First-principles data

At the DFT (LDA) level, antipolar orthorhombic (Pbca) ZrO2 with Si on 6.25% of the cation sites (clamped to the polar phase's (001) plane at -3% biaxial strain, in its own lowest orientation, one quasi-random Zr30Si2O64 cell) (remark: not checked against measurements) shows an energy relative to the polar orthorhombic Pca2_1 film of -32.5 meV per formula unit.

According to PBE0-D4//rev-vdW-DF2, solid W(C8H10)(CO)3 (C8H10 has SMILES Cc1cccc(C)c1) (molecular crystal, space group P21/m, 2 formula units per primitive cell, hypothetical packing copied from the Cr analogue) (remark: the same calculation in rev-vdW-DF2 missed its lab check on differences between like compounds) has a vibrationless sublimation energy Δ_subE at 0 K of 110.2 kJ mol⁻¹, a Δ_subH at 298 K of 104.3 kJ mol⁻¹ and a D4 dispersion correction to the static sublimation energy of 91.1 kJ mol⁻¹.

According to harmonic transition-state theory on optB88-vdW//rev-vdW-DF2, the decomposition of surface-bound (CH3)3CNH2 to surface-bound (CH3)3CNH and hydrogen adatom on Mo(110) (remark: the same calculation in rev-vdW-DF2 missed its lab check on barriers) has a log10 k_fwd (s⁻¹) at 200 °C of 6.5, a log10 k_fwd (s⁻¹) at 300 °C of 7.6, a log10 k_fwd (s⁻¹) at 400 °C of 8.4, a 300 °C reverse rate constant per site at unit coverages, log10(k/s⁻¹) of -0.3 and a log10 of the fraction of gas-phase collisions with the surface that lead to reaction at 300 °C of 0.0.

At the r2SCAN-D4//ωB97X-D3(BJ) level, the gas-phase ion-pair formation e⁻ + OsO2 → OsO⁺ + O⁻ + e⁻ (remark: not checked against measurements; a ground state's spin is unsure) shows an Eth (thermochemical, 0 K) of 14.17 eV.

At the r2SCAN+rVV10 level, a gain peak (mostly the C-O stretch of CO bonded to Mo; the highest in wavenumber of 4 such) in the infrared difference spectrum (after less before, reacting groups only, field normal to the surface, 20 cm-1 line width) of the step Mo(CO)6 → Mo(CO)5* + CO on α-cristobalite SiO2(101) surface with 4.9 single silanol groups per nm² (computational cell 1.6 nm² in area) (remark: not checked against measurements; the product may have lower forms) shows an IR intensity increase ΔI per cell, as one line of the same peak height of 54 km/mol.

According to r2SCAN on r2SCAN+rVV10 geometries, a Si atom (in C6H18N3Si; bonded to 3 N, and to O of the surface) of reacted SiH(NMe2)3 (split into C6H18N3Si (on O and Zn) and H (on Ga)) on pristine am-InGaZnO4 surface (at a coverage of 0.86/nm²) (remark: one small patch, and a learned potential made the glass; other products may be lower) has an atoms-in-molecules (AIM) charge on Si in the ground state of 3.10 e, an atoms-in-molecules (AIM) charge on Si with the core vacancy present and its charge counted of 3.09 e and an extra electrons in the adsorbate's Bader volumes with the core hole relative to the ground state (overestimate of charge transfer) of 0.27.

According to r2SCAN on r2SCAN+rVV10 geometries, a C atom (bonded to 3 H and O; one of 4 alike) of intact adsorbed Hf(OMe)4 on Ru(0001)-(2×2) with 0.25 ML of O in hcp sites (at a coverage of 0.99/nm²) has an atoms-in-molecules (AIM) charge on C in the ground state of 0.54 e, an atoms-in-molecules (AIM) charge on C with the core vacancy present and its charge counted of -0.55 e, an extra electrons in the adsorbate's Bader volumes with the core hole relative to the ground state (overestimate of charge transfer) of 0.36 and a range (max − min) of C 1s shifts over like atoms in the initial-state approximation of 0.11 eV.

At the r2SCAN+rVV10 level, the Au adatom on freestanding monolayer 2H-WS2 under 4% biaxial tensile strain (remark: not checked against measurements) shows an E_form (neutral, fcc Au reference) of 2.84 eV.